Simulation summary

1. Ni5GaSe2 (space group I4/mmm), sheet, 2 layers: PBEsol+DMFT largest lasting magnetic moment of any d shell in the paramagnetic regime 0.087 μ_B, maximum instantaneous local moment of a d shell 1.028 μ_B, mass enhancement factor 1.411
2. (111)-oriented Co3Pd surface (space group No. 221), 6.2 Å thick film: v2-sregTM average DOS within approximately ±0.2 eV of the Fermi level 1.044 states/eV per atom, spin polarization near the Fermi level -62.12 %, max. atomic spin moment ms 1.907 μ_B
3. Sr2Au3AgGa4 (space group No. 115): r2SCAN+rVV10 average DOS within approximately ±0.4 eV of the Fermi level 0.430 states/eV per atom
4. SrLaScSnO6 (space group No. 146): HLE16 directionally averaged hole effective mass (harmonic mean) 2.518 mₑ
5. Pd7Cu (space group No. 225), Fe_Cu, 1 out of 4: HSE03 spin polarization near the Fermi level -66.49 %, max. atomic spin moment ms 3.876 μ_B
6. ordered Ta0.75Nb0.25S2 (space group No. 71): HISS average DOS within approximately ±0.4 eV of the Fermi level 0.373 states/eV per atom
7. CoCrAs2 (space group No. 31): r²SCAN net magnetization 0.77 μB per atom
8. (110)-oriented NaBi3O4Br2 surface (space group No. 38), 7.8 Å thick film: HISS computed min. direct gap 3.810 eV
9. Rh4BiP3S4 (space group No. 146): PBE0 computed electronic band gap 2.32 eV
10. In2GaSb3 (space group No. 4), V_In^{0} (site 2 of 2), 24-atom supercell: r2SCAN+D3(BJ) computed gap between the highest occupied and lowest unoccupied levels 0.000 eV
11. Ga2SSe2 (space group I41md), Si substituting for Ga, 1 in 12: HSE06 computed widest band gap in the vicinity of the Fermi level 1.928 eV, computed gap between the highest occupied and lowest unoccupied levels 0.000 eV
12. ordered YTa0.5Nb0.5O4 (space group No. 8), Mo_Ta, 1 out of 4: MGGAC cell spin magnetic moment 1.038 μ_B, max. atomic spin moment ms 0.819 μ_B
13. (100)-oriented NaNpCO5 surface (space group No. 31), 9.7 Å thick film: PET-OMat-S (machine-learned potential) E_surf 0.80 J m⁻²
14. silver(II) fluoride (AgF2) (space group No. 140), (101)-oriented surface, 3.7 Å thick film: MS0 vacuum work function 6.66 eV
15. dimanganese boride (Mn2B) (space group No. 140), Fe_Mn, 1 out of 16: LDA average DOS within approximately ±0.4 eV of the Fermi level 0.996 states/eV per atom, cell spin magnetic moment 0.003 μ_B, max. atomic spin moment ms 0.009 μ_B
16. (11-20)-oriented InCrO2 surface (space group No. 166), 7.5 Å thick film: HSE06 (remark: doubtful) vacuum work function 3.54 eV
17. Sc3CuAl2, (101) film, approximately 12 Å thick, {310} in cubic notation, with gallium replacing the outermost aluminum: r²SCAN vacuum work function 3.60 eV
18. SrRuSi2 (space group P21/m): r2SCAN+rVV10 average DOS within approximately ±0.2 eV of the Fermi level 0.396 states/eV per atom
19. uranium borocarbide (UBC) (space group No. 63), (100)-oriented surface, 3.6 Å thick film: PBEsol+SOC (remark: doubtful: it includes the strain energy of another functional's geometry) E_surf 2.71 J m⁻²
20. Ti3Fe2Al (space group No. 123), Fe_Ti^{0} (13-fold site), 24-atom supercell: mBEEF average DOS within approximately ±0.4 eV of the Fermi level 0.632 states/eV per atom, spin polarization near the Fermi level 12.88 %, cell spin magnetic moment 6.607 μ_B, max. atomic spin moment ms 2.786 μ_B
21. GaAl4B3P8 (space group No. 8), Ga_i^{0}, 32-atom cell, chemical potentials of the pure elements: r²SCAN energy of formation 3.34 eV
22. BaPdP (space group No. 187), Ba_Pd^{0}, 24-atom supercell: WC (remark: doubtful) average DOS within approximately ±0.4 eV of the Fermi level 0.376 states/eV per atom
23. (110)-oriented BaScZn2 surface (space group No. 123), 10.0 Å thick film: EV93 vacuum work function 2.35 eV
24. (100)-oriented Y8FeGa2 surface (space group No. 12), 8.5 Å thick film: r²SCAN average DOS within approximately ±0.2 eV of the Fermi level 0.616 states/eV per atom